{"formula": "TiMoS4", "sg": "P-6m2, no. 187", "case": "-0.5% uniaxial strain along [1-100]", "xc": "rev-vdW-DF2", "length of lattice vector a [Å]": 3.228, "lattice parameter c [Å]": 12.12, "crystallographic density D_x [g/cm³]": 4.117, "mean nearest-neighbour distance [Å]": 2.416, "shortest S–neighbor distance in the first coordination shell [Å]": 2.412, "largest S–ligand distance in the first coordination shell [Å]": 2.425}
{"formula": "ZrGeO4 (zirconium orthogermanate)", "sg": "Cmmm, no. 65", "case": "on the lattice of TiGeO4", "xc": "DFT-PBE", "theoretical energy band gap [eV]": 1.69}
{"formula": "MnZnPI", "sg": "Cm, no. 8", "case": "+2.25% biaxial strain in the (010) plane", "xc": "DFT-PBE", "V/N [Å³/atom]": 27.3}
{"formula": "YGa2N3", "sg": "P2_1/m, no. 11", "xc": "DFT-PBEsol", "m_e* [m₀]": 0.24}